DFT results

Crystal & Case & Functional & Remark & Smallest-magnitude principal value of the ¹¹⁹Sn hyperfine tensor [MHz] & ¹¹⁹Sn hyperfine A-tensor eigenvalue with the second-largest absolute value [MHz] & Largest-magnitude ¹¹⁹Sn A-tensor principal component [MHz] \\
\hline
rutile SnO$_{2}$ & nitrogen-nitrogen pair ($\mathrm{N_{O}}$–$\mathrm{N_{O}}$), charge 0, spin 1, about C2h symmetry, nucleus: Sn with 5 O at 2.03 to 2.08 Å and 1 N at 2.10 Å, 2.1 Å from the atom with the most spin, mean of 2 alike & HSE & the isotropic part lacks core polarization & 149 & 152 & 164 \\